Calculated properties

HSE06 run on ZnInAsTe in Cc finished: calculated least direct gap = 1.24 eV
r2SCAN run on CuAsF₆ (copper(I) hexafluoroarsenate) in C2/m finished: formation energy = -2.0 eV/atom
r2SCAN run on Al₃₉HfN₄₀ in Cm finished: calculated band gap = 0.8 eV
r2SCAN run on TaV₂C₂ in R3̄m finished: shear modulus = 136 GPa, Young's modulus = 346 GPa
r2SCAN run on EuAl₃ in P6₃/mmc finished: density = 4.71 g/cm³, energy above competing phases = 9 meV/atom, cohesive energy = 3.59 eV/atom, states at Fermi level = 0.48 per eV per atom
RPBE run on LuRuAl(210) surface in Pnma finished: adsorption energy of whole N2 in RPBE = -0.63 eV
DD-r2SCANH run on BeSi34B2C36 in Cm finished: calculated band gap = 3.1 eV
r2SCAN run on La₂Sc₂Si₂B in I4/mmm finished: magnetic moment = 0.0 μB/atom
HSE06 run on Hf₄V₂O₁₃ in C2/c finished: calculated least direct gap = 3.67 eV
r2SCAN run on MoAlB MAB phase, neutral V_{Al}, Al-rich finished: formation energy = 1.3 eV
r2SCANh run on Cu₁₅RhB₁₆S₃₂ in P4̄ finished: volume = 14 Å³/atom
r2SCAN run on Ru₃B₂ in P6₃/mmc finished: formation energy = -0.2 eV/atom
r2SCAN+rVV10 run on Ba₇Ga₃(101̄0) surface in P6₃mc finished: work function = 2.3 eV
r2SCAN run on Ni₄VW₃O₁₆ in P2, neutral Vac_{O} finished: change of the net moment by a vacancy = 0.44 μB
r2SCAN run on ordered Pd₂In₀.₅Al₀.₅(120) surface in Pmn2₁ (remark: on (120), with the saddle 0.19 eV below the gas) finished: barrier to splitting gaseous H2 in r2SCAN = 0 eV
r2SCAN+rVV10 run on B₁₄As₃P₁₁(201̄) surface in C2 finished: surface energy = 2.3 J/m2